Within DFT-r2SCAN, Li₃PbSn₂ in P4/mmm, #123 is found to have an atomic volume of 21 Å³/atom.
Within DFT-HSE06, HgCr₂O₄ (mercury chromite) in Fd3̄m, #227 is found to have a magnetization M of 0.9 Bohr magnetons per atom.
Zr7Sn in I4/mmm was studied in DFT (LDA), where its magnetization M equals 0.0 Bohr magnetons per atom.
CaTiN₂ in P4/nmm, #129 was studied in DFT-r2SCAN (remark: or more), where its m*e along the heaviest axis equals 50 m0.